Computed values

α-cristobalite SiO2(101) with 4.9 single silanols per nm², N atom (in C10H26MoN3O; bonded to 2 C and Mo) of the adsorbed product of the step O-Mo(NtBu)2(NMe2)* + H2O → O-Mo(NtBu)(NHtBu)(NMe2)(OH)* (earlier: Mo(NtBu)2(NMe2)2 binds at O-H and loses NMe2 as HNMe2), coverage 0.61 per nm² | PBEsol ΔSCF on r2SCAN+rVV10 geometries (remark: its lab check passed, but had no case like this; the product may have lower forms) | E$_B$(N 1s) (adsorbate-free surface E$_{vac}$ = 0, calibrated to one experimental line): 404.35 eV
otherwise H-covered Si(110), reaction SiHCl3(g) → SiCl3* + H* (dissociative adsorption) at two top atoms that face each other across a trough (bare Si and bare Si), 1.25 nm² cell | RPBE//r2SCAN+rVV10 (remark: not checked against measurements) | reactant adsorption energy (negative if bound): 0.28 eV | energy change on going from the separated reactants to the product: -1.52 eV
180° ferroelectric domain wall parallel to (010) in the polar orthorhombic (Pca2_1) phase of Hf$_{0.964}$Si$_{0.036}$O$_2$, Pbca-type wall with reversal of the tetragonal pattern, polar layer facing polar layer, one random supercell of 168 sites | PBEsol on r2SCAN+rVV10 geometries (remark: not checked against measurements) | average planar-wall motion barrier for one lattice step, O staying in its cation tetrahedron: 461 mJ/m²
substitutional H on an O site in amorphous indium tin oxide (In/Sn = 5/1), H bound to a pair of In atoms at distances of 1.79 and 1.97 Å, q = -1, no O closer to H than the one at 2.34 Å | DFT-r2SCAN (remark: a learned potential made the glass; this method's wavenumbers just missed their lab check) | highest harmonic vibrational frequency of H: 1705 cm⁻¹ | Bader atomic charge of H: -0.43 e
amorphous InGaZnO_x (In/Ga/Zn molar ratio 2/3/1), H atom (neighbours Ga at 1.56 Å (which has 3 O), In at 2.34 Å (4 O); nearest O at 2.69 and 2.75 Å; H at 2.15 Å) at an O vacancy holding two H (charge 0; as two H on metals; the missing O was bonded to 1 In and 2 Ga; nearest metals Ga at 2.0 Å, In at 2.1 Å, Ga at 2.5 Å, In at 3.0 Å and Ga at 3.4 Å) | HSE06 on r2SCAN geometries (remark: such values missed their lab check, which had only other elements; a learned potential made the glass) | ²H NMR quadrupolar coupling parameter C_Q: 0.079 MHz | quadrupolar asymmetry parameter η$_Q$: 0.12
Pca2₁ ZrO$_2$ with 6.25% Ho on cation sites, compensated by vacancies on 1.56% of O sites, fully relaxed, one Zr$_{30}$Ho$_2$O$_{63}$ SQS, uniform shift-across (SA) switching path through Pbcm, O passing through the cation planes | r2SCAN+rVV10 (remark: not checked against measurements) | ferroelectric switching barrier: 132.4 meV per formula unit | ΔE between final and initial polarization states, E$_{final}$ − E$_{initial}$, with dopants kept on their original sites: 2.4 meV per formula unit | half of the polarisation reversal 2P_s along the c-axis: 66.5 μC/cm2
dangling bond on an As atom back-bonded to one As, one Ga and one In, near the interface between Al$_2$O$_3$ and In$_{0.5}$Ga$_{0.5}$As(001) terminated by As, 1.4 Å into the In0.5Ga0.5As from interface 2, the lower As-terminated (001) face of In0.5Ga0.5As against Al2O3, total charge 0, reaction: As• + HCl → As-Cl + H | DFT-HSE06 (remark: one path at one site in one model; the dangling bond's spin starts on another atom; not checked against measurements) | reaction energy ΔE$_r$ with non-interacting reactants and non-interacting products: 1.98 eV
orthorhombic Hf0.5Zr0.5O2(100) on amorphous SiO2, O vacancy with 2 Al in place of Hf and Zr beside it (charge +2; 1.2 Å into the orthorhombic Hf0.5Zr0.5O2 from the interface; nearest its centre are O at 1.2 Å, Al at 1.7 Å and Al at 1.9 Å) in a stack | PBEsol on HSE06 geometries (remark: atoms' shifts narrowly missed their lab check; one small model of the interface; the alloy is an ordered stand-in) | initial-state Zr 3d BE with the defect minus that without it, for one atom 5.1 Å from the defect center: 0.27 eV
clean InN(000$\bar{1}$)-(2×2) with In adatoms, reaction N2H4(g) → NH2* + NH2* (dissociative adsorption; NH2 goes to the In adatom and NH2 to the N rest atom) at an adatom and the nearest rest atom (bare In and bare N), lateral cell area of 1.30 nm² | rev-vdW-DF2//r2SCAN+rVV10 (remark: r2SCAN+rVV10 missed its lab check on barriers) | activation barrier relative to the adsorbed state: 1.18 eV | apparent barrier referenced to separated reactants: -0.12 eV | reverse barrier: 2.01 eV
Hf$_{0.5}$Zr$_{0.5}$O$_2$:(Sc,Mo) in the polar Pca2₁ phase, on 12.5% and 6.25% of cation sites respectively, zero stress, single Hf$_{13}$Zr$_{13}$Sc$_4$Mo$_2$O$_{64}$ SQS cell, homogeneous polarization switching with polar and spacer layers interchanged | HSE06 on r2SCAN+rVV10 geometries (remark: not checked against measurements; may be too low, as this method's own top may lie elsewhere; another path to the same state is lower) | ferroelectric switching barrier: 15.5 meV per formula unit
o-hafnium dioxide (space group Pca2$_1$), Sr–F defect pair (Sr$_\text{Hf}$–F$_\text{O}$), charge 0, spin 1/2, on the O site with 3 Hf at a mean 2.10 Å, about C1 symmetry, nucleus: O with 1 O at 2.07 Å, 2 Hf at 2.08 Å and 1 Sr at 2.33 Å, with the most spin | r2SCAN on HSE06 geometries (remark: this charge is never the stable one; the electron may be partly the host's own; in a test radical the isotropic part was over 25% off the all-electron value) | isotropic hyperfine parameter a for ¹⁷O: -85.5 MHz | A$_{dip}$(¹⁷O) (A∥ = A$_{iso}$ + 2A_dip): -91.1 MHz
monoclinic zirconium oxide (space group P2$_1$/c), Y–Nb defect pair (Y$_\text{Zr}$–Nb$_\text{Zr}$), charge -1, spin 1/2, about C1 symmetry, nucleus: Zr with 7 O at 2.05 to 2.28 Å, 3.42 Å from the atom with the most spin | DFT-HSE06 (remark: hardly checked against measurements for such a metal; the isotropic part is numerically unsure by about 3 MHz; the isotropic part lacks core polarization) | isotropic ⁹¹Zr HFCC: -10.9 MHz
4-layer GaSe with AbbA BccB CbbC AccA stacking, stacking listed bottom to top, anions in uppercase | HSE06-D3(BJ) on r2SCAN+rVV10 geometries (remark: not checked against measurements) | potential step ΔV (upper minus lower vacuum): 0.0 mV | OOP 2D polarization (positive when pointing up): 0.000 pC/m
monoclinic IGZO (space group P2/m), Si–N defect pair (Si$_\text{Ga}$–N$_\text{O}$), with an ordered cation distribution, O site with local environment 2 Ga + 2 Zn, mean neighbour distance 2.03 Å, net spin moment 0 μB when the charge is +2 and 1 μB when it is +1, in a metastable geometry when it is +2 | DD-r2SCAN | (+1/+2) defect level above the top of the valence band: 0.36 eV | (+1/+2) defect level below the bottom of the conduction band: 3.72 eV
complex of one oxygen vacancy and 2 hydrogen atoms near the m-HfO$_2$(001)/a-SiO$_2$ interface, distance to interface 1 = 0.2 Å, in m-HfO$_2$ | DFT-r2SCAN (remark: one site in one model; a metastable level in HSE06; the passivant doesn't stay bonded at the defect; a nearby site is lower; a lower state of another sort isn't counted; includes a wider rearrangement of the stack; the same calculation in HSE06 missed its lab check) | thermodynamic transition level ε(+3/+2) referenced to the valence band maximum of monoclinic HfO$_2$: 0.05 eV
Zn at the coincidence interface of Rh(111) with N-terminated TiN(111), one solute atom per 1.00 nm², matched at 16:13 surface cells, rotated by 13.9°, TiN strained by -0.4% and -0.4% | DFT-PBEsol (remark: not checked against measurements; an idealized interface, with no sites tried inside the TiN) | segregation energy at the most stable site, relative to a substitutional site in bulk Rh (negative = favorable segregation): -0.39 eV
hexagonal palladium silicide (space group P$\bar{6}$2m), interstitial Ir | PBEsol on r2SCAN geometries (remark: not checked against measurements; it pushes an atom of Pd off its site) | Ir defect formation energy (reference: elemental bulk Ir): 0.90 eV
reaction Ru(Me-amd)2(CO)2* → Ru(Me-amd)(CO)2* + Me-amd* on Ru(0001) precovered with 5.7 NH per nm², 1.59 nm² cell, Me-amd: N,N'-dimethylacetamidinate | harmonic transition-state theory on RPBE//rev-vdW-DF2 (remark: may be too fast, as any rise to the separated fragments isn't counted) | decadic logarithm of the reactive sticking coefficient at 300 °C in the absence of blocking by the layer: -25.9
decomposition of surface-bound SiHSiH to 2 surface-bound SiH fragments on the Rh(100) facet | rev-vdW-DF2 (remark: not checked against measurements; an adsorbate has partly split) | reaction energy with each species adsorbed separately: -0.04 eV
a free-standing (101) film of 6 cation layers cut from tetragonal (P42/nmc) Hf0.5Zr0.5O2, indexed on a 3.6 × 3.6 × 5.2 Å cell, Hf and Zr in alternate planes, bare, doped with 2 Sc for Hf and 1 O vacancy per 45 Å² cell, dopants in the outermost cation layer | r2SCAN+rVV10 (remark: not checked against measurements; the doped film is only metastable; the k-mesh can miss a band edge) | ionization potential (IP) at the face nearest the dopants: 6.66 eV | far-side ionization potential (IP): 6.90 eV | EA (surface nearest the dopants): 2.52 eV | electron affinity χ on the far side of the film: 2.76 eV | calculated bandgap (counting any surface states): 4.14 eV
Al$_2$O$_3$ (amorphous, bare surface), Ga atom (bonded to 2 C, and to O of the surface) of intact adsorbed GaMe3, θ = 0.90 nm⁻² | HSE06 ΔSCF on r2SCAN+rVV10 geometries (remark: not checked against measurements; one small patch, and a learned potential made the glass; partly dissociated, with a bond stretched by over 18%; at best metastable, as a reacted form is lower) | shift in gallium 2p3/2 core-electron binding energy (ΔCEBE) from Ga bonded to 3 C in the free Ga(CH₃)₃ molecule: 0.18 eV
aqueous conversion of [Sb(C6H4O7)(H2O)2]⁻ (roughly square pyramidal, singlet, ligand bound by 1 alcohol O and 2 carboxyl O) to [Sb(C6H5O7)(OH)(H2O)]⁻ (square pyramidal, singlet, ligand bound by 1 alcohol O and 2 carboxyl O, protonated at carboxyl O), balanced by liquid water; ligand, in any protonation state: citrate | LC-ωPBE-D3(BJ)/SMD//B3LYP-D4 with no outer waters (remark: not checked against measurements) | standard Gibbs energy change (ΔG°, 25 °C): -5.5 kJ/mol
P42/mnm phase of SnO$_2$ in which phosphorus substitutes for 2.08% of the tin atoms (5.7×10²⁰ dopants per cm³), periodic neutral impurities, r2SCAN lattice of the undoped host, spin-orbit coupling neglected | LAK on r2SCAN geometries (remark: the same calculation in HSE06 missed its lab check) | Fermi level position above the VBM: 2.874 eV | optical band gap widening: 0.818 eV | electron optical mass: 0.348 m0 | ω$_p$ (unscreened): 1.51 eV
gaseous ScBr2(NH2), name: amidodibromoscandium | G0W0@ωB97X-D3(BJ)//ωB97X-D3(BJ) (remark: not checked against measurements) | vertical ionization energy from occupied level 1 (counted from the HOMO, degenerate levels as one): 10.5 eV | vertical ionization energy from occupied level 2 (counted from the HOMO, degenerate levels as one): 10.6 eV | vertical ionization energy from occupied level 3 (counted from the HOMO, degenerate levels as one): 10.9 eV | vertical ionization energy from occupied level 4 (counted from the HOMO, degenerate levels as one): 11.4 eV | vertical ionization energy from occupied level 5 (counted from the HOMO, degenerate levels as one): 11.9 eV | vertical ionization energy from occupied level 6 (counted from the HOMO, degenerate levels as one): 13.5 eV